Relaxed structures from a DFT study of P on C's site next to Si on C's site in SiC (P63mc); 4H polytype

They can include metastable forms, forms that only their symmetry keeps from distorting, and reference structures, such as a clean host or a free molecule. Many lattices were held, and may come from another functional. Learned potentials proposed many of the starting structures, and made any amorphous part.

A supercell with the defect (46 C, 1 P and 49 Si atoms, charge +1), relaxed in r2SCAN:
96
Lattice="9.2337 5.3311 0 -9.2337 5.3311 0 0 5.3311 10.0772" pbc="T T T"
Si 1.55 2.668 0
Si -6.118 5.326 0.005
Si 3.039 5.326 0.005
Si -1.539 8.002 0.003
Si 4.606 7.999 0
Si 5.938 5.213 0.093
Si 0.216 10.545 0.092
Si -1.54 2.65 1.903
C 1.613 2.659 1.887
C 6.08 5.24 1.94
C -6.144 5.318 1.894
C 3.065 5.318 1.894
C -3.112 5.391 1.887
C 0.034 5.393 1.887
C -4.627 7.986 1.884
C -1.54 8.003 1.889
C 1.547 7.987 1.884
C 4.542 7.99 1.886
C 0.073 10.573 1.94
Si -4.614 4.434 2.524
Si 1.536 4.435 2.523
Si -6.118 7.089 2.522
Si -3.096 7.143 2.515
Si 0.018 7.144 2.515
Si 3.04 7.089 2.522
Si -1.539 9.766 2.529
Si 0.225 1.651 2.605
Si 4.559 4.386 2.557
Si -1.538 4.679 2.61
Si 5.93 6.981 2.604
Si 1.595 9.718 2.557
C 1.544 4.43 4.407
C -6.15 7.095 4.414
C -3.083 7.12 4.406
C 0.006 7.12 4.406
C 3.074 7.095 4.414
C -4.632 9.758 4.435
C -1.539 9.795 4.407
C 1.554 9.759 4.435
C 4.612 9.76 4.406
C -1.538 4.497 4.474
C 6.118 7.093 4.465
C 0.039 12.424 4.465
Si -3.109 5.34 5.022
Si 0.031 5.341 5.022
Si 3.073 5.325 5.045
Si -4.625 7.987 5.042
Si -1.539 8.021 4.998
Si 1.547 7.987 5.042
Si 7.695 8.005 5.018
Si 3.083 10.656 5.044
Si -7.674 7.995 5.059
Si 4.596 7.995 5.059
Si -3.089 10.657 5.05
Si 0.011 10.657 5.05
C 0.04 5.323 6.888
C -4.629 7.988 6.922
C -1.54 8.027 6.88
C 1.549 7.988 6.921
C 4.604 8.003 6.936
C -6.154 10.662 6.929
C -3.081 10.675 6.918
C 0 10.675 6.918
C 3.073 10.662 6.928
C 6.113 10.654 6.887
C -1.54 13.337 6.921
C 1.549 13.334 6.936
Si -1.541 6.205 7.289
Si -3.11 8.908 7.504
Si 0.029 8.908 7.505
Si 6.145 8.884 7.545
Si -1.541 11.559 7.547
Si 0.007 14.216 7.546
Si 1.552 6.22 7.556
Si -6.155 8.891 7.561
Si 3.074 8.891 7.561
Si -4.622 11.558 7.552
Si 1.54 11.558 7.552
Si 4.601 11.551 7.555
P -1.54 6.205 9.434
C 6.128 8.852 9.448
C -3.158 8.969 9.376
C 0.078 8.969 9.378
C -4.623 11.564 9.444
C -1.54 11.564 9.448
C 1.543 11.565 9.444
C 0.024 14.183 9.448
C 1.59 6.221 9.456
C -6.153 8.891 9.452
C 3.072 8.891 9.452
C 4.563 11.553 9.456
Si -1.54 8.289 9.865
Si 4.59 7.979 10.075
Si -3.095 10.712 10.071
Si 0.016 10.713 10.071
Si 1.565 13.311 10.075

A supercell with the defect (46 C, 1 P and 49 Si atoms, charge +1), relaxed in HSE06:
96
Lattice="9.2337 5.3311 0 -9.2337 5.3311 0 0 5.3311 10.0772" pbc="T T T"
Si 1.55 2.668 0
Si -6.117 5.326 0.004
Si 3.038 5.326 0.004
Si -1.539 8.002 0.003
Si 4.606 7.999 -0.001
Si 5.936 5.213 0.094
Si 0.218 10.544 0.094
Si -1.54 2.65 1.904
C 1.614 2.659 1.887
C 6.079 5.239 1.941
C -6.144 5.317 1.894
C 3.065 5.318 1.893
C -3.112 5.391 1.888
C 0.034 5.393 1.888
C -4.626 7.986 1.884
C -1.54 8.003 1.889
C 1.547 7.987 1.884
C 4.541 7.99 1.885
C 0.074 10.572 1.941
Si -4.614 4.434 2.523
Si 1.536 4.435 2.523
Si -6.117 7.088 2.522
Si -3.096 7.143 2.515
Si 0.018 7.144 2.515
Si 3.04 7.089 2.522
Si -1.539 9.766 2.529
Si 0.227 1.65 2.605
Si 4.558 4.385 2.557
Si -1.538 4.681 2.612
Si 5.927 6.979 2.605
Si 1.596 9.717 2.557
C 1.545 4.429 4.407
C -6.151 7.095 4.414
C -3.083 7.12 4.406
C 0.006 7.12 4.406
C 3.074 7.095 4.414
C -4.632 9.758 4.436
C -1.539 9.795 4.408
C 1.554 9.758 4.435
C 4.612 9.76 4.406
C -1.538 4.498 4.476
C 6.118 7.093 4.465
C 0.039 12.424 4.465
Si -3.11 5.34 5.022
Si 0.031 5.34 5.022
Si 3.073 5.325 5.044
Si -4.626 7.987 5.042
Si -1.539 8.021 4.998
Si 1.548 7.987 5.042
Si 7.695 8.005 5.017
Si -3.09 10.657 5.049
Si 0.011 10.657 5.05
Si 3.083 10.656 5.044
Si -7.674 7.995 5.059
Si 4.596 7.994 5.059
C 0.041 5.323 6.888
C -4.629 7.988 6.922
C -1.54 8.027 6.881
C 1.549 7.988 6.921
C 4.604 8.003 6.936
C -6.154 10.662 6.929
C -3.081 10.675 6.918
C 0 10.675 6.918
C 3.073 10.662 6.929
C 6.113 10.654 6.887
C -1.54 13.337 6.92
C 1.549 13.334 6.936
Si -1.541 6.204 7.285
Si -3.111 8.909 7.504
Si 0.03 8.908 7.504
Si 6.145 8.884 7.545
Si -1.541 11.559 7.547
Si 0.007 14.216 7.545
Si 1.552 6.22 7.556
Si -6.155 8.891 7.561
Si 3.074 8.891 7.561
Si -4.621 11.558 7.552
Si 1.54 11.558 7.552
Si 4.601 11.551 7.556
P -1.54 6.204 9.433
C 6.129 8.852 9.448
C -3.159 8.97 9.376
C 0.079 8.97 9.377
C -4.623 11.565 9.444
C -1.54 11.564 9.448
C 1.543 11.566 9.444
C 0.024 14.183 9.448
C 1.591 6.222 9.456
C -6.153 8.892 9.452
C 3.072 8.891 9.452
C 4.562 11.553 9.456
Si -1.54 8.292 9.863
Si 4.59 7.979 10.074
Si -3.095 10.713 10.071
Si 0.016 10.713 10.071
Si 1.565 13.311 10.075

A supercell with the defect (46 C, 1 P and 49 Si atoms, charge +1), relaxed in PBEsol:
96
Lattice="9.2337 5.3311 0 -9.2337 5.3311 0 0 5.3311 10.0772" pbc="T T T"
Si 1.549 2.668 0
Si -6.117 5.326 0.005
Si 3.038 5.326 0.005
Si -1.539 8.002 0.003
Si 4.607 8 -0.001
Si 5.934 5.212 0.095
Si 0.221 10.543 0.095
Si -1.54 2.643 1.904
C 1.615 2.661 1.885
C 6.08 5.236 1.943
C -6.145 5.317 1.893
C 3.065 5.317 1.893
C -3.113 5.389 1.887
C 0.035 5.392 1.887
C -4.626 7.984 1.883
C -1.54 8.002 1.889
C 1.547 7.986 1.883
C 4.54 7.992 1.884
C 0.072 10.569 1.943
Si -4.613 4.433 2.523
Si 1.535 4.434 2.523
Si -6.117 7.087 2.522
Si -3.095 7.143 2.516
Si 0.017 7.144 2.516
Si 3.04 7.088 2.522
Si -1.539 9.767 2.528
Si 0.233 1.646 2.607
Si 4.556 4.383 2.558
Si -1.538 4.682 2.612
Si 5.921 6.975 2.607
Si 1.598 9.715 2.558
C 1.545 4.429 4.405
C -6.151 7.095 4.413
C -3.082 7.119 4.406
C 0.006 7.12 4.406
C 3.075 7.095 4.413
C -4.631 9.758 4.437
C -1.538 9.796 4.407
C 1.554 9.758 4.436
C 4.611 9.76 4.405
C -1.538 4.497 4.478
C 6.119 7.095 4.466
C 0.038 12.425 4.467
Si -3.11 5.34 5.022
Si 0.032 5.341 5.023
Si 3.073 5.325 5.045
Si -4.626 7.987 5.042
Si -1.539 8.022 4.999
Si 1.548 7.986 5.042
Si 7.695 8.006 5.014
Si -3.089 10.657 5.049
Si 0.011 10.656 5.05
Si 3.083 10.656 5.045
Si -7.673 7.996 5.06
Si 4.596 7.995 5.06
C 0.043 5.322 6.89
C -4.63 7.987 6.921
C -1.54 8.029 6.883
C 1.55 7.987 6.921
C 4.604 8.003 6.937
C -6.154 10.662 6.929
C -3.08 10.676 6.918
C 0 10.676 6.918
C 3.073 10.662 6.929
C 6.11 10.653 6.888
C -1.54 13.337 6.918
C 1.549 13.335 6.937
Si -1.541 6.204 7.283
Si -3.111 8.908 7.502
Si 0.03 8.908 7.503
Si 6.146 8.885 7.545
Si -1.541 11.56 7.547
Si 0.006 14.216 7.545
Si 1.552 6.22 7.557
Si -6.155 8.892 7.561
Si 3.073 8.892 7.562
Si -4.621 11.558 7.551
Si 1.539 11.558 7.552
Si 4.6 11.552 7.557
P -1.54 6.207 9.436
C 6.13 8.85 9.446
C -3.165 8.973 9.374
C 0.085 8.973 9.376
C -4.623 11.566 9.443
C -1.54 11.564 9.447
C 1.543 11.567 9.443
C 0.023 14.182 9.446
C 1.592 6.224 9.456
C -6.153 8.893 9.451
C 3.072 8.892 9.452
C 4.561 11.555 9.455
Si -1.54 8.299 9.858
Si 4.59 7.98 10.074
Si -3.095 10.714 10.072
Si 0.017 10.714 10.072
Si 1.566 13.312 10.075

A supercell with the defect (46 C, 1 P and 49 Si atoms, charge +1), relaxed in RPBE:
96
Lattice="9.2337 5.3311 0 -9.2337 5.3311 0 0 5.3311 10.0772" pbc="T T T"
Si 1.549 2.668 0
Si -6.117 5.326 0.005
Si 3.039 5.326 0.005
Si -1.539 8.002 0.003
Si 4.606 8 -0.001
Si 5.935 5.212 0.094
Si 0.219 10.544 0.094
Si -1.54 2.645 1.904
C 1.614 2.661 1.885
C 6.081 5.237 1.943
C -6.145 5.317 1.893
C 3.065 5.317 1.893
C -3.113 5.389 1.886
C 0.035 5.391 1.886
C -4.626 7.985 1.883
C -1.54 8.002 1.889
C 1.547 7.986 1.883
C 4.54 7.992 1.884
C 0.071 10.57 1.942
Si -4.613 4.433 2.523
Si 1.535 4.434 2.523
Si -6.117 7.087 2.523
Si -3.095 7.143 2.516
Si 0.017 7.144 2.516
Si 3.04 7.088 2.522
Si -1.539 9.766 2.529
Si 0.231 1.647 2.607
Si 4.557 4.384 2.558
Si -1.538 4.681 2.612
Si 5.923 6.977 2.606
Si 1.598 9.716 2.558
C 1.545 4.429 4.406
C -6.151 7.095 4.413
C -3.083 7.12 4.406
C 0.006 7.12 4.406
C 3.075 7.095 4.413
C -4.631 9.759 4.437
C -1.539 9.796 4.407
C 1.554 9.759 4.436
C 4.612 9.76 4.405
C -1.538 4.497 4.477
C 6.119 7.095 4.466
C 0.038 12.425 4.467
Si -3.11 5.34 5.022
Si 0.032 5.341 5.023
Si 3.073 5.325 5.045
Si -4.626 7.987 5.042
Si -1.539 8.021 4.999
Si 1.548 7.987 5.042
Si 7.695 8.006 5.013
Si -3.089 10.657 5.049
Si 0.011 10.656 5.05
Si 3.083 10.656 5.045
Si -7.674 7.996 5.059
Si 4.596 7.995 5.059
C 0.043 5.322 6.89
C -4.63 7.987 6.922
C -1.54 8.029 6.883
C 1.55 7.987 6.921
C 4.604 8.003 6.937
C -6.153 10.662 6.929
C -3.08 10.676 6.918
C 0 10.676 6.918
C 3.073 10.662 6.929
C 6.11 10.653 6.889
C -1.54 13.337 6.918
C 1.549 13.335 6.937
Si -1.541 6.204 7.285
Si -3.111 8.908 7.503
Si 0.03 8.908 7.504
Si 6.146 8.884 7.545
Si -1.541 11.56 7.547
Si 0.005 14.216 7.545
Si 1.552 6.22 7.557
Si -6.155 8.892 7.561
Si 3.073 8.892 7.562
Si -4.621 11.558 7.551
Si 1.539 11.558 7.552
Si 4.6 11.552 7.557
P -1.54 6.207 9.437
C 6.131 8.85 9.446
C -3.164 8.972 9.375
C 0.084 8.972 9.376
C -4.623 11.565 9.443
C -1.54 11.564 9.447
C 1.543 11.566 9.443
C 0.022 14.182 9.446
C 1.591 6.224 9.455
C -6.153 8.892 9.451
C 3.073 8.892 9.452
C 4.562 11.555 9.454
Si -1.54 8.298 9.861
Si 4.59 7.981 10.074
Si -3.095 10.713 10.072
Si 0.016 10.713 10.072
Si 1.565 13.312 10.074
